Computed values

Crystal & Case & Functional & Remark & Ir 4f7/2 core-electron binding energy (CEBE) from E_F on a scale anchored to one measured line [eV] & ΔE_B(Ir 4f7/2) relative to the substrate line [eV] \\
\hline
clean Ir(111) surface & surface Ir atom (bonded to 9 Ir, and to N of the adsorbate; level with the adsorbate-free surface's top heavy atom; one of 3 alike) beside the adsorbed product of the step N2H4 → NHNH2* + H* (N2H4 dissociates at a bond to H), coverage 0.98 per nm² & PBEsol ΔSCF on r2SCAN+rVV10 geometries & the product may have lower forms & 60.66 & -0.15 \\